Calculated properties

At the r²SCAN+rVV10 level, the reaction Hf-O + HBr → Hf-Br + H-O of one molecule with one Hf-O bond in amorphous Hf2Si2O5N2 network (at one 2.09 Å bond picked as typical, with the attacked Hf bonded to 5 O and 2 N, and the leaving O to 3 Hf at angles of 99° and 132° to the bond, in the product) (remark: a learned potential made the glass; other bonds change too; the molecule splits at another bond first; the attacked bond doesn't fully break) shows a distance from the attacked Hf to the leaving O of 2.29 Å, a distance from the attacked Hf to the molecule's Br of 2.91 Å, a distance from the molecule's Br to the transferred H of 3.89 Å and a distance from the leaving O to the transferred H of 1.02 Å.